Simulation summary

Q: What does PBEsol give for MgLa2O4 in I4/mmm (+0.8% biaxial strain in the (001) plane)?
A: The cell volume per atom is 13.5 Å3/atom.

Task: estimate the rev-vdW-DF2 result for Al2S2Se in #164.
Answer: cell volume per atom 22.4 Å3/atom